Calculations on Co2 Si3 W1 (P4̄m2) with GGA-PBEsol yield a calculated E_gap (HOMO-LUMO) of 0.088 eV. Calculations on a substitutional Nb impurity at the W site (Nb_W) (next to 6 Te) in S1 Te3 W2 (P3̄m1) (doped with 8.33% niobium) with vdW-DF2 (remark: doubtful) yield a net spin magnetic moment per cell of 0.208 μ_B and a maximum atom-resolved spin moment of 0.045 μ_B. With r²SCAN+SOC, we obtain for As2 Rh2 Sr1 (001) (P2₁/c) (t_film = 16.7 Å) an average DOS within approximately ±0.2 eV of the Fermi level of 0.362 states/eV per atom. Calculations on a neutral missing Ta atom (v_Ta) in Si1 Ta1 Zr1 (P4/nmm) (24-atom supercell, referenced to the pure elements) with r²SCAN yield an E_form of 2.33 eV. Calculations on the (10-11) surface of Ca4S3 (R-3m) (10.2 Å film) with HSEsol yield a calculated Eg of 0.00 eV. With GGA-PBEsol, we obtain for a neutral O vacancy (next to 2 Zr) in Ba3Zr2TaO9 (P-3m1) (30-atom cell, from the pure elements) an E_form of 6.65 eV. With HSE06, we obtain for NbAgIn (Cmcm) an average DOS within approximately ±0.4 eV of the Fermi level of 0.579 states/eV per atom. Calculations on a neutral Pt-on-Si antisite defect (Pt_Si) (next to 4 Mo and 2 Pt) in Mo1 Pt2 Si3 (Pmc2₁) (supercell of 24 atoms) with MS1 yield an average DOS within approximately ±0.4 eV of the Fermi level of 0.342 states/eV per atom. Calculations on Al3 O1 S2 Y9 (P3̄m1) with vdW-DF2 yield an average DOS within approximately ±0.4 eV of the Fermi level of 0.727 states/eV per atom. Calculations on RhAl5 (I4/mcm) with HSE06 yield an average DOS within approximately ±0.4 eV of the Fermi level of 0.260 states/eV per atom. Calculations on Co7 Cu7 Ru2 (P3m1) with MACE-MPA-0 (machine-learned potential) yield an E_f of 0.13 eV per atom. With r²SCAN, we obtain for a substitutional Nb impurity at the W site (Nb_W) (next to 8 V) in V5 W4 (P3̄m1) (1 in every 16 substituted) an a-axis length of 4.327 Å, a lattice parameter c of 7.988 Å, a mean dopant-site bond length (CN = 8) of 2.682 Å and a volumetric strain based on volume per atom of 0.429 %. Calculations on Sr2YSbO6 (R-3) with r²SCAN yield an atomic volume of 14.1 Å³ per atom. With HISS, we obtain for Br5 Cs2 F1 Re1 (100) (I4mm) (t_film = 3.7 Å) (remark: not the ground state) a total magnetic moment per atom of 0.33 μB per atom. With PET-OMAD-S (machine-learned potential), we obtain for Pd1 Sb2 Zr1 (P4/nmm) a bulk modulus B0 of 106 GPa. With HISS+SOC, we obtain for an atomically thin sheet of Hf2 S3 Se1 (Pm) (3 layers thick) (remark: doubtful) an EA of 5.03 eV. With r²SCAN+D3(BJ), we obtain for Al1 Ga3 In2 Se6 (Cm) a hole eff. mass (directional harmonic avg.) of 2.401 m_0 and a ΔH_mix relative to InGa₂Se₃ (C2/m) and InAl₂Se₃ (C2/m) of -3.695 meV per atom. With HSE06, we obtain for As substituting for Mg in MgSiO3 post-perovskite (Cmcm) (1 in 6) a substitution energy E_sub of 8.01 eV. With r²SCAN, we obtain for a neutral missing Al atom (v_Al) (next to 10 Al and 2 Mn) in Al5 Mn1 (P6̄2m) (supercell of 36 atoms) (remark: doubtful: the moment doesn't fit the electron count, so bands are partly filled on this k-mesh) a net spin magnetic moment per cell of 1.918 μ_B and a maximum atom-resolved spin moment of 2.628 μ_B. Calculations on N2 Pd9 Te16 (R3m) (widely separated impurity pair) with GGA-PBEsol yield an average DOS within approximately ±0.4 eV of the Fermi level of 0.528 states/eV per atom and an E_int of the pair (< 0 for attraction) of -0.117 eV. With MS-PBEl, we obtain for Sb1 Sc1 Sr1 (I4/mmm) an average DOS within approximately ±0.4 eV of the Fermi level of 1.034 states/eV per atom. Calculations on a neutral Ga-on-Pd antisite defect (Ga_Pd) in Al1 Ga3 Ni3 Pd1 (R3) (32-atom supercell, referenced to the pure elements) with PET-OMat-S (machine-learned potential) yield an E_form of 1.66 eV. With MACE-MPA-0 (machine-learned potential), we obtain for the (10-10) surface of NbMo6 (R-3) (3.4 Å film) a γ_surf of 2.73 J m-2. Calculations on Pd1 Rh2 Ti3 (110) (P4/mmm) (t_film = 8.2 Å) with r²SCAN+SOC (remark: doubtful: it includes the strain energy of another functional's geometry) yield a γ_surf of 1.90 J m-2. Calculations on C substituting for N (site 1 of 2) in Zr4AlN3 (P63/mmc) (1 in 18) with GGA-PBEsol yield a substitution energy E_sub of 1.74 eV. With PBEsol+DMFT, we obtain for a neutral Fe-on-Al antisite (8-fold site) in Fe2AlSi (Pm-3m) (32-atom cell) a largest local d moment surviving at long times in the paramagnet of 2.198 μ_B and a largest equal-time local magnetic moment of any d shell of 2.527 μ_B. With r²SCAN, we obtain for a substitutional Ge impurity at the Al site (Ge_Al) (12-fold site) in Al11 Sr3 (C2/m) (1 in every 22 substituted) (remark: doubtful: the cells may differ in a second way, such as a distortion that only some of them made, so their differences needn't come from the stated change) an a-axis length of 13.48 Å, a lattice constant b of 11.59 Å, a lattice parameter c of 4.319 Å, a mean dopant-site bond length (CN = 12) of 3.393 Å and a volumetric strain based on volume per atom of 4.924 %. With TM, we obtain for Pd3C (P6322) an atomic volume of 12.9 Å³ per atom. Calculations on Co1 Fe7 (100) (I4/mmm) (t_film = 7.9 Å) with GGA-PBEsol yield a γ_surf of 2.85 J m-2. Calculations on a (110)-oriented film of Ag2 Ru1 Sc3 (≈9-Å-thick layer with the outermost Ag substituted by Mg, indices in the ordered crystal's lattice basis) with GGA-PBEsol yield a nearest-neighbor distance averaged over all atoms of 2.771 Å, a separation of the outermost nuclei along the surface normal of 7.671 Å and a substituent–host NN distance in the slab of 2.984 Å. Calculations on Ru substituting for Al in NiAs-type AlP (P63/mmc) (1 in 18) with N12-SX yield an average DOS within approximately ±0.4 eV of the Fermi level of 0.135 states/eV per atom. Calculations on a substitutional Re impurity at the Ge site (Re_Ge) in chalcopyrite ZnGeP₂ (1 in every 8 substituted) with r²SCAN yield a net spin magnetic moment per cell of 0.929 μ_B and a maximum atom-resolved spin moment of 0.452 μ_B.